Computed values

| Formula | Case | Theory | Remark | Adsorption energy (negative if bound) [eV] |
|---|---|---|---|---|
| Ti(OMe)4 adsorbed on Si(100)-(2×1), with one Cl on each dimer atom | coverage 0.85 × 10¹⁴ cm⁻², molecular state | r²SCAN+rVV10 | not checked against measurements; counts from the monomer, though the vapour can be largely dimers; at best metastable, as a reacted form is lower in r2SCAN+rVV10 | -0.52 |